First-principles data

Crystal & Space group & System & Theory & Result \\
\hline
GeInP & P3m1 & lattice parameters set to AlGeP values & OFR2 & onset of strong absorption (10 per μm) 2.147 eV; reflectance at 589 nm 38.16 %; refractive index at 589 nm 4.191; extinction coefficient at 589 nm 0.400; refractive index at 193 nm 1.292; extinction coefficient at 193 nm 2.829 \\
GaKS4Sn & I-4 & - & r²SCAN & bulk modulus 21 GPa \\